Calculated properties

With DFT (LDA), we obtain for polar o-ZrO₂ with 12.5% of the cations replaced by Sn (zero stress, single Zr₂₈Sn₄O₆₄ SQS, single domain, axis 1 ∥ long axis, axis 3 ∥ P (fluorite reference)) (remark: not checked against measurements) a C44 of 86 GPa, a C55 of 83 GPa and a C66 of 124 GPa.
With DFT (r2SCAN), we obtain for hydrogen interstitial (H_i) in amorphous InGaZnO₄ (charge state 0, H bonded to two Zn atoms (1.71 and 2.00 Å), closest O 2.22 Å away from H) (remark: a learned potential made the glass) a Bader charge of the hydrogen atom of -0.15 e.
Calculations on an As atom (bonded to 3 Cu of the surface) of reacted AsCl3 (split into As (on Cu) and 3 × Cl (on Cu)) on adsorbate-free Cu(111) (surface coverage 1.14 nm⁻²) with r2SCAN ΔSCF on r2SCAN+rVV10 geometries (remark: its lab check passed, but had no case like this; its calibration, in a metal, may not carry over; other products may be lower) yield an As 3d5/2 core-level binding energy relative to EF (calibrated against one experimental peak) of 39.93 eV.
Calculations on a free-standing (11-20) film of 10 cation layers cut from wurtzite (P63mc) ZnO (with 3 HF taken up on each face per 29 Å² cell) with PBEsol on r2SCAN+rVV10 geometries (remark: not checked against measurements; sensitive to the arrangement of H) yield a magnitude of the vacuum potential step across the slab of 0.00 eV.
With r2SCAN-D4//ωB97X-D3(BJ), we obtain for the Br⁻ + CHFI⁺ ion-pair channel of gas-phase CHFBrI under electron impact (remark: not checked against measurements) a thermodynamic threshold (T = 0 K) of 7.49 eV.
Calculations on the second transition structure along the aqueous reaction pathway for F⁻-mediated Ge–O scission in SiGe modeled as a GeH₂(SiH₃)-OH cluster (3 further explicit waters, etchant at 1 mol/L, associative path; at this point: H transfer) with ωB97M-V/SMD//B3LYP-D4 yield a Ge-O Wiberg bond order (bond to the leaving group) of 0.30, an IAO net charge q(Ge) of the central atom of 0.69 e and an IAO charge on the leaving O of -0.81 e.
Calculations on the transfer of SiCl from adsorbed cyclo[C(CH₂CH₃)(SiCl)CHCHCHCH] to the Si-terminated (111) face of NiSi₂ to leave an adsorbed EtCp ligand with rev-vdW-DF2 (remark: this method missed its lab check; no saddle, as the path falls straight to the products) yield an energy of the highest point on the proposed path relative to the adsorbed reactant of 0.38 eV.
With CCSD(T) with measured sublimation enthalpies and rev-vdW-DF2's formation energy of the solid, we obtain for the reaction TiBr₄(gas) + 6 SiHCl₃(gas) ⟶ TiSi₂(solid) + 4 SiCl₄(gas) + 4 HBr(gas) + 2 HCl(gas) an enthalpy of reaction at 298 K of 3.92 eV.
Calculations on C₆H₆ on Ru(0001) with rev-vdW-DF2 yield a zero-point energy change on adsorption (ΔZPE) of -0.07 eV, a Bader charge on the adsorbate (net) of -0.34 e, a work function change upon adsorption at one adsorbate per 1.02 nm² of -1.01 eV and a highest harmonic vibrational frequency of the adsorbate of 3066 cm-1.
With RPBE//rev-vdW-DF2, we obtain for BCl3 adsorbed on Mo(110) (remark: the same calculation in rev-vdW-DF2 missed its lab check) an adsorption energy, with more negative values meaning stronger binding of -0.96 eV and a ΔEf (vs. HCl(g), BH₃(g), H₂(g)) of -3.10 eV.
With RPBE, we obtain for a regular Si-O bond near the interface of nitrided SiO2 on 4H-SiC(11-20) (0.7 Å into the amorphous SiO2 from interface 1, total charge 0, reaction: Si-O + H2 → Si-H + H-O) (remark: one path at one site in one model; not checked against measurements) an initial-state energy on the reaction path, measured from the bare neutral site and isolated H₂ of 0.56 eV, a saddle-point energy relative to the neutral site and H₂ at infinite separation of 2.85 eV and a formation energy of the final state from the neutral site and gas-phase H₂ of 2.37 eV.
With HSE06-D3(BJ)//r2SCAN+rVV10 with a CCSD(T) cluster correction, we obtain for the etch step (*Ge)(*Si)SiCl2 + Cl(g) → (*Si)SiCl3 + *Ge• (Cl• breaking the Si-Ge back bond, from the Si side; once the site has reacted with 1 Cl2) on Si₀.₅Ge₀.₅(100) 2×1 with a single Cl bonded to each dimer atom (1.22 nm² surface cell) (remark: not checked against measurements; includes the strain of a crowded layer; its electronic state is in doubt; one random arrangement of the alloy; without the halogen atom's spin-orbit coupling) an energy change from the separated reactants to the product of -2.19 eV.